{"formula": "InGaZnO4 (amorphous, low density, 5.24 g/cm³)", "case": "O atom (bonded to 2 Ga and 1 Zn; to 2 Ga and 2 Zn without the defect; 3.66 Å from the defect) at interstitial H (charge +1; as a hydroxyl; nearest metals Ga at 2.5 Å, Zn at 2.5 Å, Zn at 2.9 Å, In at 3.1 Å and In at 3.4 Å)", "xc": "r²SCAN", "remark": "not checked against measurements; a learned potential made the glass; without the cell's charged background, about 0.2 eV higher per unit of positive charge; with the core hole its sign may differ", "ΔE_B(O 1s, initial state) with respect to the pristine-film O average [eV]": -0.03, "initial-state O 1s core-level binding energy shift relative to the same atom in the defect-free structure [eV]": -0.78}